First-principles data

TiHf2O6 (P-31m) was studied in WC, where its formation enthalpy equals -3.35 eV/atom.
Within PBEsol, SnGeSiN4 (Imma) is found to have a bulk modulus B_0 of 233 GPa.